Calculated properties

crystal & system & functional & remark & formation energy with electrons exchanged at the electrode Fermi level and atoms exchanged with silicon and hcp hafnium [eV] \\
\hline
substitutional Si on the Hf site in the TiN(001)/m-HfO$_{2}$(010)/TiN(001) MIM stack, O-rich by 7.5 per nm² & in the m-HfO$_{2}$ dielectric, 3.4 Å from the terminating plane of the electrode at interface 1, first shell of 7 O, density per area 9.4×10¹³ cm⁻² & r²SCAN & one site in one model; the defect moves or rebonds away from this site; includes a wider rearrangement of the stack; not checked against measurements & 3.61 \\